HfTa$_2$Se$_6$ [C2/m, No. 12] / HSE06 / calculated band-gap energy: 0.0 eV
Cs2As2O5 [P1] / r2SCAN / calculated band-gap energy: 4.4 eV
FrCuAm2S4 [Cmcm] / HSE06 / calculated band-gap energy: 0.6 eV
La2Pd4CuGe3 [P-4m2] / r2SCAN / calculated band-gap energy: 0.0 eV
Rb$_2$VO(P$_2$O$_7$) [P2$_1$2$_1$2$_1$, No. 19] / HSE06 / calculated band-gap energy: 4.4 eV
K$_3$LiMg$_2$Cl$_8$ [P$\bar{3}$m1, No. 164] / HSE06 / calculated band-gap energy: 6.3 eV
NiPt$_2$ [P2$_1$/c, No. 14] / HSE06 / calculated band-gap energy: 0.0 eV
Hg2Cr2TaS6 [C2/m] / HSE06 / calculated band-gap energy: 0.0 eV